formula, method, remark, "E_form (ref. HF(g), SiH4(g), H2(g)) [eV]"
SiHF2/Ir(100), optB88-vdW//rev-vdW-DF2, the same calculation in rev-vdW-DF2 missed its lab check, -3.97